Relaxed structures from a DFT study of interstitial N at the metastable form of the coincidence interface of RuAl(110) with O-terminated α-quartz SiO2(0001)

They can include metastable forms and reference structures, such as a clean host or a free molecule. Learned potentials proposed many of the starting structures, and made any amorphous part.

A periodic cell (Al66NO72Ru66Si30), relaxed in r2SCAN with the first 38 atoms held:
235
Lattice="0 8.4365 0 -14.9137 0 0 -0.3775 -0.368 24.6038" pbc="T T T"
Si -12.149 1.539 21.187
Si -7.109 1.477 21.15
Si -4.589 5.694 21.161
Si -9.642 5.775 21.164
Si -2.191 1.655 21.312
Si -14.53 5.957 21.252
O -5.841 2.028 22.003
O -3.254 6.054 22.018
O -13.243 0.809 22.143
O -10.845 1.827 22.109
O -10.687 4.999 22.146
O -5.65 5.104 22.238
O -13.221 6.101 22.187
O -8.434 6.204 22.179
O -8.008 0.705 22.294
O -0.905 1.721 22.322
O -3.345 1.263 22.426
O -0.666 5.483 22.448
Al -5.066 1.272 23.49
Al -14.29 1.354 23.508
Al -2.251 5.518 23.451
Ru -9.938 3.483 23.61
Ru -6.444 3.463 23.625
Al -11.145 5.762 23.739
Ru -9.379 7.643 23.668
Ru -12.75 7.711 23.694
Ru -3.587 7.673 23.72
Al -10.987 1.09 23.755
Al -8.199 1.656 23.828
Ru -0.695 3.489 23.822
Al -8.128 5.328 23.751
Al -14.022 5.457 23.793
Ru -6.732 7.784 23.785
Al -2.129 1.328 23.922
Ru -3.637 3.45 23.909
Al -5.231 5.747 23.873
Ru -0.716 7.587 23.914
Ru -12.616 3.34 23.998
Ru -6.243 1.718 1.113
Ru -12.25 1.82 1.058
Ru -3.242 5.909 1.12
Ru -9.245 5.961 1.143
Ru -9.262 1.729 1.188
Ru -0.248 1.705 1.208
Ru -3.337 1.761 1.195
Al -7.765 3.845 1.171
Ru -12.22 5.927 1.18
Ru -6.299 5.966 1.186
Ru -0.35 6.009 1.151
Al -10.745 8.053 1.16
Al -4.757 8.057 1.208
Al -1.747 3.819 1.303
Al -13.825 3.896 1.33
Al -10.636 3.877 1.318
Al -4.845 3.867 1.261
Al -13.658 8.063 1.264
Al -7.78 8.069 1.263
Al -1.861 8.107 1.286
Al -13.7 1.731 3.326
Al -10.77 1.746 3.303
Al -7.738 1.717 3.299
Al -4.816 1.744 3.316
Al -1.8 1.727 3.311
Ru -12.242 3.849 3.337
Ru -3.292 3.835 3.334
Ru -6.301 3.857 3.315
Al -10.73 5.945 3.297
Al -4.751 5.946 3.274
Al -13.742 5.96 3.304
Al -7.791 5.975 3.305
Al -1.815 5.959 3.321
Ru -12.219 8.058 3.309
Ru -9.278 8.075 3.307
Ru -6.26 8.057 3.321
Ru -3.306 8.07 3.325
Ru -0.3 8.062 3.327
Ru -9.221 3.83 3.35
Ru -0.318 3.841 3.385
Ru -12.247 1.72 5.442
Ru -3.306 1.741 5.427
Ru -0.306 1.735 5.428
Ru -9.263 1.755 5.437
Al -10.795 3.837 5.428
Al -4.779 3.846 5.42
Ru -9.271 5.929 5.428
Ru -6.256 5.949 5.391
Ru -3.291 5.948 5.434
Ru -0.325 5.943 5.423
Ru -12.244 5.954 5.413
Al -13.739 8.055 5.437
Al -10.753 8.061 5.422
Al -7.786 8.065 5.401
Al -4.76 8.066 5.418
Al -1.803 8.063 5.424
Ru -6.266 1.749 5.451
Al -13.708 3.839 5.47
Al -7.737 3.844 5.462
Al -1.824 3.84 5.481
Al -7.731 5.96 7.435
Al -10.793 1.723 7.543
Al -7.744 1.723 7.525
Al -1.82 1.748 7.483
Al -13.768 5.945 7.48
Al -10.771 5.942 7.514
Al -4.78 5.977 7.505
Ru -3.262 8.049 7.547
Ru -9.304 8.051 7.527
Ru -6.24 8.07 7.476
Ru -0.341 8.053 7.549
Al -13.747 1.721 7.559
Al -4.754 1.729 7.603
Ru -12.237 3.843 7.624
Ru -9.265 3.82 7.552
Ru -6.241 3.835 7.627
Ru -0.296 3.828 7.557
Ru -3.346 3.854 7.589
Al -1.795 5.941 7.577
Ru -12.258 8.038 7.554
Al -7.75 8.089 9.373
Al -1.799 3.948 9.501
Al -13.77 8.074 9.54
Ru -7.841 3.952 9.585
Al -4.743 8.154 9.556
Ru -9.3 1.696 9.672
Al -13.805 3.753 9.705
Al -10.626 3.821 9.693
Ru -12.345 5.898 9.711
Ru -9.184 5.998 9.673
Ru -6.257 6.01 9.672
Al -1.809 7.943 9.673
Al -10.898 8.051 9.669
Ru -12.28 1.72 9.805
Ru -6.293 1.706 9.806
Ru -3.122 1.731 9.804
Ru -0.438 1.705 9.776
Al -4.79 3.709 9.793
Ru -0.234 5.928 9.829
Ru -3.418 5.969 9.78
N -4.83 5.158 11.021
Ru -10.727 5.898 11.505
Al -7.764 2.476 11.635
Ru -9.154 8.022 11.573
Ru -6.851 8.141 11.588
Ru -12.066 3.719 11.694
Al -1.859 5.709 11.745
Al -13.879 1.281 11.844
Al -4.642 1.605 11.796
Ru -10.731 1.78 11.801
Al -1.319 2.681 11.842
Al -6.278 5.429 12.11
Al -13.483 6.377 12.092
O -2.17 4.075 12.707
O -4.935 0.134 12.768
O -7.165 4.067 12.78
O -14.374 8.12 12.779
O -8.919 2.465 13.031
O -13.493 4.753 12.967
O -10.252 0.305 13.118
O -14.788 2.471 13.078
O -4.422 2.741 13.103
O -11.99 6.775 13.082
O -1.72 6.753 13.118
O -6.517 6.668 13.331
Si -3.374 3.686 13.812
Si -0.726 7.769 13.825
Si -8.255 3.621 13.936
Si -13.969 3.596 13.995
Si -11.185 7.788 14.039
Si -5.728 7.92 14.017
O -1.585 0.606 14.374
O -9.312 4.724 14.449
O -4.122 4.988 14.411
O -6.787 0.529 14.653
O -12.237 0.29 14.826
O -12.792 2.85 14.848
O -2.603 2.942 15.022
O -14.903 4.397 15.04
O -14.932 7.078 15.111
O -10.199 7.071 15.106
O -7.433 3.06 15.204
O -4.78 7.383 15.204
Si -1.999 1.577 15.614
Si -12.207 1.614 15.742
Si -9.533 5.736 15.709
Si -4.37 5.911 15.725
Si -6.991 1.63 15.816
Si -14.555 5.731 15.898
O -10.694 1.872 16.266
O -12.987 5.797 16.269
O -0.664 1.928 16.441
O -8.09 5.986 16.385
O -2.986 6.059 16.526
O -3.081 0.953 16.644
O -5.595 1.835 16.589
O -5.543 5.306 16.67
O -8.172 1.135 16.792
O -10.534 5.143 16.841
O -13.127 1.319 17.036
O -0.479 5.611 17.262
Si -9.629 1.431 17.421
Si -6.961 5.504 17.445
Si -4.415 1.243 17.514
Si -11.98 5.478 17.495
Si -14.609 1.482 17.642
Si -2.013 5.648 17.736
O -4.867 -0.146 18.191
O -10.054 0.059 18.158
O -7.387 4.124 18.184
O -15.15 0.101 18.279
O -12.519 4.194 18.315
O -2.42 4.191 18.269
O -9.538 2.637 18.49
O -11.935 6.736 18.509
O -6.849 6.653 18.573
O -4.158 2.31 18.703
O -14.58 2.611 18.796
O -2.095 6.739 18.924
Si -8.478 3.579 19.264
Si -5.903 7.732 19.299
Si -11.02 7.833 19.272
Si -3.396 3.549 19.373
Si -13.536 3.656 19.451
Si -1.114 7.895 19.469
O -6.781 0.492 19.915
O -11.913 0.575 19.91
O -4.415 4.658 19.927
O -9.235 4.836 19.919
O -14.401 4.857 20.093
O -2.061 0.564 20.154
O -7.816 2.755 20.471
O -10.218 7.125 20.477
O -5.099 7.078 20.518
O -12.716 2.948 20.636
O -2.503 3.073 20.639
O -15.03 7.332 20.601

A periodic cell (Al66NO72Ru66Si30), relaxed in r2SCAN with the first 38 atoms held:
235
Lattice="0 8.4365 0 -14.9137 0 0 -0.3775 -0.368 24.6038" pbc="T T T"
Si -12.149 1.539 21.187
Si -7.109 1.477 21.15
Si -4.589 5.694 21.161
Si -9.642 5.775 21.164
Si -2.191 1.655 21.312
Si -14.53 5.957 21.252
O -5.841 2.028 22.003
O -3.254 6.054 22.018
O -13.243 0.809 22.143
O -10.845 1.827 22.109
O -10.687 4.999 22.146
O -5.65 5.104 22.238
O -13.221 6.101 22.187
O -8.434 6.204 22.179
O -8.008 0.705 22.294
O -0.905 1.721 22.322
O -3.345 1.263 22.426
O -0.666 5.483 22.448
Al -5.066 1.272 23.49
Al -14.29 1.354 23.508
Al -2.251 5.518 23.451
Ru -9.938 3.483 23.61
Ru -6.444 3.463 23.625
Al -11.145 5.762 23.739
Ru -9.379 7.643 23.668
Ru -12.75 7.711 23.694
Ru -3.587 7.673 23.72
Al -10.987 1.09 23.755
Al -8.199 1.656 23.828
Ru -0.695 3.489 23.822
Al -8.128 5.328 23.751
Al -14.022 5.457 23.793
Ru -6.732 7.784 23.785
Al -2.129 1.328 23.922
Ru -3.637 3.45 23.909
Al -5.231 5.747 23.873
Ru -0.716 7.587 23.914
Ru -12.616 3.34 23.998
Ru -6.244 1.715 1.111
Ru -12.254 1.816 1.056
Ru -3.243 5.907 1.117
Ru -9.249 5.957 1.139
Ru -0.35 6.005 1.149
Ru -9.264 1.727 1.186
Ru -0.25 1.702 1.208
Ru -3.34 1.757 1.192
Al -7.768 3.843 1.166
Ru -12.223 5.925 1.18
Ru -6.302 5.964 1.183
Al -10.747 8.051 1.157
Al -4.756 8.054 1.204
Al -1.747 3.815 1.299
Al -13.824 3.892 1.329
Al -10.642 3.873 1.314
Al -4.848 3.863 1.257
Al -13.664 8.06 1.261
Al -7.784 8.065 1.259
Al -1.862 8.104 1.282
Al -13.703 1.726 3.326
Al -10.782 1.738 3.293
Al -7.74 1.709 3.292
Al -4.817 1.736 3.316
Al -1.807 1.721 3.308
Ru -12.245 3.845 3.339
Ru -9.231 3.82 3.341
Ru -6.306 3.847 3.305
Ru -3.294 3.828 3.326
Al -10.732 5.94 3.295
Al -4.752 5.938 3.267
Al -13.753 5.953 3.305
Al -7.804 5.966 3.294
Al -1.811 5.95 3.311
Ru -6.263 8.046 3.311
Ru -12.229 8.05 3.3
Ru -9.284 8.069 3.299
Ru -3.307 8.058 3.318
Ru -0.307 8.059 3.326
Ru -0.321 3.831 3.381
Ru -12.256 1.717 5.442
Ru -9.279 1.737 5.419
Ru -6.275 1.732 5.439
Ru -3.306 1.722 5.425
Ru -0.314 1.724 5.427
Al -10.792 3.828 5.436
Al -7.763 3.827 5.445
Al -4.777 3.831 5.398
Ru -12.252 5.94 5.406
Ru -9.276 5.922 5.425
Ru -6.272 5.931 5.369
Ru -3.286 5.942 5.421
Ru -0.337 5.936 5.425
Al -13.746 8.046 5.431
Al -10.778 8.048 5.399
Al -7.786 8.052 5.389
Al -4.763 8.051 5.407
Al -1.813 8.055 5.426
Al -13.721 3.831 5.47
Al -1.827 3.826 5.471
Al -7.724 5.945 7.435
Al -4.786 5.943 7.443
Al -10.795 1.722 7.54
Al -7.794 1.698 7.499
Al -1.824 1.734 7.494
Al -13.769 5.938 7.467
Al -10.787 5.922 7.514
Ru -12.273 8.036 7.545
Ru -9.337 8.03 7.482
Ru -0.356 8.042 7.545
Ru -6.229 8.062 7.46
Al -13.77 1.717 7.561
Al -4.749 1.712 7.599
Ru -12.251 3.832 7.623
Ru -9.257 3.815 7.57
Ru -6.263 3.791 7.557
Ru -3.344 3.827 7.554
Ru -0.312 3.827 7.556
Al -1.823 5.931 7.601
Ru -3.277 8.046 7.551
Al -7.797 8.025 9.273
Al -1.827 3.95 9.503
Al -13.783 8.084 9.535
Ru -7.772 3.969 9.594
Al -10.905 8.034 9.639
Al -4.725 8.14 9.6
Ru -9.315 1.681 9.68
Ru -6.349 1.668 9.698
Al -13.816 3.738 9.696
Al -4.83 3.745 9.691
Al -10.626 3.798 9.686
Ru -12.362 5.894 9.716
Ru -3.461 5.929 9.722
Ru -9.226 5.962 9.671
Ru -6.187 5.975 9.685
Al -1.825 7.939 9.668
Ru -12.292 1.711 9.797
Ru -3.176 1.746 9.824
Ru -0.47 1.714 9.797
Ru -0.21 5.931 9.799
Ru -10.745 5.866 11.535
Ru -6.948 8.107 11.453
Ru -9.209 8.017 11.553
Al -7.884 2.655 11.697
Ru -12.082 3.747 11.684
Al -1.833 5.768 11.687
Al -13.851 1.278 11.84
N -6.433 1.544 11.774
Ru -10.764 1.791 11.813
Al -1.238 2.748 11.866
Al -4.598 1.644 12.008
Al -6.411 5.529 12.041
Al -13.446 6.411 12.118
O -2.05 4.166 12.717
O -14.318 8.117 12.779
O -4.428 3.13 12.921
O -7.298 4.248 12.854
O -13.513 4.779 12.969
O -10.248 0.307 13.118
O -14.737 2.476 13.087
O -9.035 2.576 13.074
O -11.951 6.76 13.127
O -1.681 6.807 13.059
O -4.395 0.352 13.195
O -6.252 6.87 13.175
Si -3.309 3.828 13.783
Si -0.689 7.78 13.816
Si -13.946 3.616 14.007
Si -8.339 3.69 14.006
Si -5.526 8.06 14.046
Si -11.167 7.805 14.071
O -1.504 0.619 14.394
O -9.408 4.761 14.546
O -3.978 5.121 14.471
O -6.722 0.598 14.588
O -12.241 0.315 14.816
O -12.755 2.883 14.847
O -2.635 2.913 14.927
O -14.888 4.383 15.068
O -14.909 7.053 15.088
O -7.481 3.084 15.226
O -10.187 7.138 15.176
O -4.899 7.387 15.376
Si -2.021 1.585 15.59
Si -12.216 1.632 15.744
Si -7.005 1.636 15.784
Si -9.539 5.796 15.789
Si -4.364 5.944 15.81
Si -14.545 5.728 15.91
O -10.713 1.875 16.29
O -12.977 5.798 16.288
O -8.061 5.994 16.402
O -0.733 1.979 16.477
O -3.125 0.969 16.597
O -5.642 1.85 16.619
O -2.999 6.135 16.636
O -8.197 1.092 16.729
O -5.517 5.228 16.708
O -10.519 5.22 16.945
O -13.176 1.338 17.007
O -0.474 5.63 17.271
Si -9.625 1.404 17.411
Si -4.437 1.254 17.502
Si -11.997 5.498 17.541
Si -6.937 5.487 17.461
Si -14.648 1.5 17.639
Si -1.995 5.656 17.784
O -10.062 0.031 18.147
O -4.851 -0.13 18.213
O -7.392 4.12 18.202
O -15.17 0.105 18.27
O -12.527 4.195 18.335
O -2.4 4.185 18.277
O -9.513 2.6 18.491
O -6.82 6.643 18.582
O -11.995 6.754 18.559
O -4.151 2.318 18.69
O -14.588 2.604 18.815
O -2.053 6.706 19.006
Si -8.484 3.569 19.271
Si -5.892 7.737 19.306
Si -11.027 7.835 19.278
Si -3.393 3.551 19.37
Si -13.546 3.652 19.465
Si -1.092 7.899 19.491
O -6.787 0.491 19.915
O -11.901 0.596 19.903
O -4.41 4.664 19.923
O -9.253 4.823 19.922
O -14.417 4.856 20.095
O -2.053 0.563 20.161
O -7.821 2.758 20.488
O -10.218 7.126 20.478
O -5.097 7.086 20.535
O -2.511 3.072 20.645
O -14.989 7.355 20.615
O -12.727 2.952 20.654

A slab (Al66NO72Ru66Si30, net moment 4.8 μB), relaxed in r2SCAN with the first 38 atoms held:
235
Lattice="0 8.4365 0 -14.9137 0 0 0 0 36.83" pbc="T T F"
Si -7.109 1.477 15.143
Si -12.149 1.539 15.18
Si -4.589 5.694 15.153
Si -9.642 5.775 15.157
Si -14.53 5.957 15.245
Si -2.191 1.655 15.305
O -5.841 2.028 15.995
O -3.254 6.054 16.011
O -13.243 0.809 16.136
O -10.845 1.827 16.102
O -10.687 4.999 16.139
O -5.65 5.104 16.231
O -13.221 6.101 16.18
O -8.434 6.204 16.172
O -8.008 0.705 16.287
O -0.905 1.721 16.315
O -3.345 1.263 16.419
O -0.666 5.483 16.441
Al -2.251 5.518 17.443
Al -5.066 1.272 17.483
Al -14.29 1.354 17.501
Ru -9.938 3.483 17.603
Ru -6.444 3.463 17.618
Al -10.987 1.09 17.748
Al -8.128 5.328 17.744
Al -11.145 5.762 17.732
Ru -9.379 7.643 17.661
Ru -12.75 7.711 17.687
Ru -3.587 7.673 17.713
Al -8.199 1.656 17.82
Ru -0.695 3.489 17.815
Al -14.022 5.457 17.786
Ru -6.732 7.784 17.778
Al -2.129 1.328 17.915
Ru -3.637 3.45 17.902
Al -5.231 5.747 17.865
Ru -0.716 7.587 17.907
Ru -12.616 3.34 17.99
O -3.82 2.891 6.539
O -10.695 7.765 6.499
O -8.73 2.829 6.587
O -1.266 7.031 6.573
O -6.329 7.069 6.592
O -13.496 3.036 6.664
O -4.757 2.112 7.599
O -12.017 5.123 7.571
O -2.284 6.341 7.618
O -9.628 2.01 7.651
O -7.225 6.28 7.681
O -12.544 6.458 7.762
Si -13.148 3.914 7.931
Si -11.301 7.564 7.98
Si -8.735 3.276 8.14
Si -3.82 3.349 8.089
Si -6.302 7.538 8.137
Si -1.308 7.547 8.105
O -1.894 0.547 8.484
O -12.093 0.376 8.634
O -4.468 4.712 8.589
O -6.962 0.451 8.655
O -9.452 4.585 8.673
O -14.401 4.665 8.664
O -12.46 2.995 9.101
O -7.483 2.982 9.122
O -2.606 3 9.09
O -10.189 7.08 9.074
O -5.051 7.22 9.111
O -0.147 7.214 9.166
Si -12.057 1.57 9.707
Si -2.029 1.614 9.684
Si -4.547 5.822 9.748
Si -6.996 1.593 9.786
Si -14.495 5.814 9.769
Si -9.588 5.758 9.759
O -10.559 1.694 10.327
O -0.612 1.908 10.381
O -8.134 6.032 10.435
O -5.542 1.826 10.461
O -13.072 6.062 10.487
O -3.117 6.084 10.458
O -3.045 1.03 10.811
O -8.038 1.142 10.942
O -13.061 1.202 10.949
O -5.604 5.308 10.861
O -0.61 5.371 10.947
O -10.581 5.278 10.954
Si -9.539 1.324 11.506
Si -4.47 1.254 11.524
Si -7.06 5.506 11.523
Si -14.528 1.446 11.557
Si -12.029 5.562 11.596
Si -2.06 5.598 11.579
O -4.972 8.287 12.148
O -7.488 4.095 12.196
O -2.527 4.18 12.199
O -9.948 8.376 12.236
O -0.193 0.1 12.255
O -12.524 4.219 12.346
O -9.568 2.527 12.596
O -4.301 2.311 12.748
O -14.515 2.571 12.731
O -6.953 6.622 12.694
O -11.962 6.726 12.716
O -2 6.704 12.777
Si -8.537 3.542 13.297
Si -3.448 3.535 13.341
Si -5.947 7.715 13.303
Si -10.984 7.83 13.339
Si -13.544 3.64 13.443
Si -1.098 7.883 13.409
O -6.798 0.495 13.923
O -11.862 0.619 13.9
O -4.43 4.652 13.942
O -9.295 4.821 13.919
O -14.431 4.824 14.111
O -2.048 0.527 14.165
O -7.826 2.78 14.526
O -5.09 7.087 14.512
O -2.516 3.05 14.592
O -10.2 7.173 14.587
O -0.129 7.316 14.581
O -12.749 2.947 14.666
Ru -6.615 1.348 19.709
Ru -12.627 1.455 19.656
Ru -3.619 5.543 19.72
Ru -9.619 5.592 19.742
Ru -0.624 1.334 19.805
Ru -9.635 1.361 19.782
Ru -3.714 1.392 19.791
Al -8.135 3.476 19.763
Ru -12.593 5.54 19.768
Ru -6.677 5.6 19.784
Ru -0.723 5.643 19.751
Al -11.117 7.684 19.751
Al -5.129 7.686 19.804
Al -14.211 3.523 19.936
Al -10.999 3.502 19.915
Al -5.222 3.5 19.857
Al -2.126 3.452 19.897
Al -14.031 7.693 19.86
Al -8.157 7.7 19.86
Al -2.236 7.737 19.885
Al -8.114 1.348 21.879
Al -14.076 1.368 21.929
Al -11.136 1.383 21.894
Al -5.176 1.377 21.915
Al -2.173 1.358 21.902
Ru -12.604 3.483 21.933
Ru -9.585 3.467 21.941
Ru -6.673 3.485 21.917
Ru -3.668 3.47 21.932
Al -14.108 5.592 21.905
Al -11.094 5.576 21.902
Al -8.167 5.608 21.907
Al -5.132 5.576 21.872
Al -2.181 5.593 21.919
Ru -12.583 7.693 21.899
Ru -9.653 7.705 21.907
Ru -6.633 7.688 21.916
Ru -3.679 7.696 21.926
Ru -0.668 7.694 21.929
Ru -0.697 3.476 21.977
Ru -12.603 1.365 24.029
Ru -9.628 1.375 24.017
Ru -6.649 1.373 24.018
Ru -3.655 1.366 24.025
Ru -0.686 1.365 24.032
Al -14.094 3.473 24.041
Al -11.112 3.477 24.042
Al -5.154 3.471 24.032
Ru -12.604 5.585 24.011
Ru -9.632 5.58 24.043
Ru -6.64 5.579 23.995
Ru -3.669 5.588 24.021
Ru -0.683 5.583 24.028
Al -14.086 7.694 24.034
Al -11.124 7.695 24.037
Al -8.153 7.693 24.003
Al -5.147 7.699 24.021
Al -2.168 7.689 24.031
Al -8.133 3.48 24.069
Al -2.194 3.478 24.067
Al -14.108 1.355 26.127
Al -11.117 1.376 26.109
Al -8.131 1.359 26.09
Al -5.145 1.372 26.114
Ru -12.622 3.487 26.137
Ru -0.687 3.467 26.142
Al -14.092 5.59 26.116
Al -11.138 5.579 26.138
Al -8.091 5.594 26.11
Al -5.172 5.579 26.097
Ru -9.645 7.688 26.146
Ru -6.627 7.697 26.092
Ru -3.654 7.697 26.13
Ru -0.685 7.691 26.137
Al -2.175 1.369 26.159
Ru -9.572 3.491 26.229
Ru -6.664 3.47 26.185
Ru -3.686 3.475 26.16
Al -2.185 5.577 26.162
Ru -12.613 7.682 26.168
Al -11.16 3.477 28.134
Al -8.117 7.715 28.073
Ru -6.643 1.371 28.226
Al -14.128 3.452 28.192
Al -2.165 3.491 28.179
Ru -0.65 5.591 28.244
Al -14.095 7.706 28.208
Al -5.125 7.68 28.177
Al -2.19 7.666 28.172
Ru -12.576 1.372 28.287
Ru -9.643 1.365 28.269
Ru -3.689 1.388 28.343
Al -5.217 3.477 28.277
Ru -9.634 5.599 28.259
Ru -6.621 5.624 28.298
Ru -3.748 5.557 28.262
Al -11.198 7.682 28.259
Ru -0.662 1.335 28.354
Ru -8.081 3.492 28.477
Ru -12.672 5.573 28.456
Al -2.189 5.571 30.076
Al -5.184 0.996 30.228
Al -2.179 1.355 30.18
Ru -6.869 7.636 30.197
Ru -10.986 1.173 30.347
Al -14 1.495 30.263
Al -8.075 1.484 30.276
Ru -12.517 3.498 30.277
Al -8.109 5.379 30.309
Ru -9.436 7.699 30.253
N -12.695 5.362 30.433
Ru -10.872 5.731 30.409
Al -9.933 3.422 30.489

A slab (Al66O72Ru66Si30, net moment 5.1 μB), relaxed in r2SCAN with the first 38 atoms held:
234
Lattice="0 8.4365 0 -14.9137 0 0 0 0 36.83" pbc="T T F"
Si -7.109 1.477 15.143
Si -12.149 1.539 15.18
Si -4.589 5.694 15.153
Si -9.642 5.775 15.157
Si -14.53 5.957 15.245
Si -2.191 1.655 15.305
O -5.841 2.028 15.995
O -3.254 6.054 16.011
O -13.243 0.809 16.136
O -10.845 1.827 16.102
O -10.687 4.999 16.139
O -5.65 5.104 16.231
O -13.221 6.101 16.18
O -8.434 6.204 16.172
O -8.008 0.705 16.287
O -0.905 1.721 16.315
O -3.345 1.263 16.419
O -0.666 5.483 16.441
Al -2.251 5.518 17.443
Al -5.066 1.272 17.483
Al -14.29 1.354 17.501
Ru -9.938 3.483 17.603
Ru -6.444 3.463 17.618
Al -10.987 1.09 17.748
Al -8.128 5.328 17.744
Al -11.145 5.762 17.732
Ru -9.379 7.643 17.661
Ru -12.75 7.711 17.687
Ru -3.587 7.673 17.713
Al -8.199 1.656 17.82
Ru -0.695 3.489 17.815
Al -14.022 5.457 17.786
Ru -6.732 7.784 17.778
Al -2.129 1.328 17.915
Ru -3.637 3.45 17.902
Al -5.231 5.747 17.865
Ru -0.716 7.587 17.907
Ru -12.616 3.34 17.99
O -3.819 2.895 6.538
O -10.696 7.764 6.499
O -8.735 2.825 6.589
O -1.264 7.03 6.573
O -6.329 7.069 6.592
O -13.5 3.032 6.666
O -4.757 2.114 7.596
O -12.021 5.123 7.567
O -2.284 6.343 7.619
O -9.631 2.007 7.655
O -7.225 6.28 7.681
O -12.546 6.459 7.762
Si -13.15 3.914 7.931
Si -11.302 7.563 7.981
Si -8.738 3.275 8.141
Si -3.821 3.35 8.088
Si -6.301 7.538 8.137
Si -1.307 7.548 8.105
O -1.891 0.549 8.482
O -12.093 0.377 8.634
O -4.469 4.712 8.59
O -6.962 0.452 8.654
O -9.456 4.584 8.673
O -14.402 4.665 8.665
O -12.459 2.996 9.1
O -7.485 2.982 9.123
O -2.607 3.001 9.089
O -10.19 7.079 9.075
O -5.051 7.221 9.111
O -0.147 7.215 9.167
Si -12.057 1.57 9.707
Si -2.03 1.615 9.683
Si -4.547 5.823 9.749
Si -6.997 1.593 9.787
Si -14.494 5.815 9.77
Si -9.589 5.757 9.76
O -10.56 1.695 10.329
O -0.614 1.91 10.383
O -8.134 6.03 10.435
O -5.544 1.827 10.461
O -13.071 6.061 10.487
O -3.117 6.084 10.458
O -3.047 1.03 10.808
O -8.039 1.141 10.942
O -13.062 1.203 10.948
O -5.604 5.309 10.862
O -0.609 5.372 10.948
O -10.581 5.277 10.956
Si -9.539 1.323 11.507
Si -4.471 1.254 11.524
Si -7.061 5.506 11.523
Si -14.529 1.446 11.557
Si -12.03 5.561 11.596
Si -2.06 5.598 11.58
O -4.973 8.287 12.148
O -7.489 4.095 12.197
O -2.527 4.179 12.199
O -9.949 8.375 12.236
O -0.194 0.1 12.255
O -12.525 4.218 12.346
O -9.568 2.526 12.597
O -4.3 2.311 12.748
O -14.515 2.569 12.734
O -6.954 6.622 12.694
O -11.962 6.724 12.718
O -2.001 6.703 12.778
Si -8.537 3.542 13.298
Si -3.447 3.535 13.341
Si -5.948 7.715 13.303
Si -10.985 7.829 13.34
Si -13.545 3.64 13.443
Si -1.098 7.882 13.409
O -6.798 0.495 13.922
O -11.863 0.619 13.9
O -4.43 4.652 13.943
O -9.295 4.821 13.919
O -14.431 4.823 14.111
O -2.048 0.527 14.165
O -7.826 2.78 14.527
O -5.09 7.086 14.512
O -2.516 3.05 14.593
O -10.2 7.173 14.587
O -0.129 7.316 14.581
O -12.748 2.947 14.667
Ru -6.614 1.347 19.709
Ru -12.628 1.453 19.655
Ru -3.62 5.542 19.72
Ru -9.618 5.591 19.741
Ru -0.725 5.642 19.749
Ru -0.625 1.333 19.804
Ru -9.633 1.36 19.782
Ru -3.714 1.391 19.791
Al -8.134 3.476 19.764
Ru -12.593 5.539 19.766
Ru -6.675 5.599 19.785
Al -11.115 7.683 19.752
Al -5.129 7.685 19.807
Al -14.213 3.522 19.936
Al -10.998 3.5 19.915
Al -5.221 3.499 19.858
Al -2.127 3.451 19.898
Al -14.032 7.692 19.86
Al -8.156 7.698 19.861
Al -2.238 7.737 19.886
Al -8.112 1.346 21.879
Al -14.078 1.366 21.926
Al -11.134 1.38 21.889
Al -5.176 1.375 21.917
Al -2.177 1.358 21.901
Ru -12.607 3.482 21.931
Ru -9.583 3.464 21.941
Ru -6.67 3.483 21.919
Ru -3.667 3.468 21.936
Al -14.114 5.591 21.9
Al -11.092 5.574 21.897
Al -8.163 5.605 21.904
Al -5.129 5.575 21.875
Al -2.185 5.591 21.918
Ru -12.585 7.689 21.898
Ru -9.649 7.702 21.909
Ru -6.631 7.686 21.922
Ru -3.68 7.695 21.931
Ru -0.672 7.695 21.929
Ru -0.699 3.474 21.977
Ru -12.604 1.364 24.019
Ru -9.625 1.373 24.014
Ru -6.647 1.369 24.022
Ru -3.656 1.363 24.029
Ru -0.692 1.365 24.029
Al -14.099 3.471 24.041
Al -11.112 3.474 24.036
Al -5.151 3.469 24.037
Ru -12.606 5.584 24.002
Ru -9.629 5.574 24.036
Ru -6.634 5.578 23.996
Ru -3.665 5.585 24.029
Ru -0.69 5.582 24.023
Al -14.095 7.694 24.028
Al -11.119 7.691 24.032
Al -8.152 7.69 24.012
Al -5.146 7.696 24.035
Al -2.17 7.689 24.04
Al -8.127 3.477 24.067
Al -2.192 3.475 24.076
Al -14.116 1.362 26.114
Al -11.118 1.378 26.096
Al -8.132 1.353 26.093
Al -5.145 1.367 26.122
Ru -12.619 3.479 26.131
Al -14.095 5.591 26.086
Al -11.155 5.579 26.11
Al -8.085 5.592 26.093
Al -5.166 5.579 26.107
Ru -12.616 7.702 26.145
Ru -6.631 7.695 26.111
Ru -3.653 7.696 26.145
Ru -0.68 7.691 26.143
Al -2.172 1.369 26.162
Ru -9.569 3.487 26.223
Ru -6.66 3.466 26.189
Ru -3.683 3.472 26.169
Ru -0.678 3.471 26.155
Al -2.175 5.577 26.176
Ru -9.652 7.68 26.157
Al -11.142 3.467 28.139
Al -8.139 7.711 28.105
Ru -6.654 1.369 28.236
Al -14.117 3.474 28.245
Al -2.15 3.495 28.187
Ru -9.659 5.593 28.223
Al -14.075 7.703 28.219
Al -5.128 7.666 28.198
Al -2.177 7.662 28.181
Ru -12.589 1.379 28.261
Ru -9.663 1.35 28.255
Ru -3.691 1.385 28.348
Al -5.213 3.477 28.284
Ru -12.637 5.547 28.346
Ru -6.638 5.611 28.289
Ru -3.729 5.554 28.28
Ru -0.593 5.599 28.263
Al -11.24 7.685 28.272
Ru -0.654 1.337 28.352
Ru -8.087 3.483 28.472
Al -2.16 5.573 30.08
Al -5.199 0.979 30.229
Al -2.173 1.352 30.175
Ru -6.889 7.624 30.212
Ru -11.064 1.244 30.323
Al -8.126 1.403 30.272
Al -13.994 1.563 30.279
Ru -12.437 3.507 30.266
Al -8.161 5.418 30.296
Ru -10.989 5.669 30.257
Ru -9.574 7.674 30.256
Al -9.876 3.42 30.481
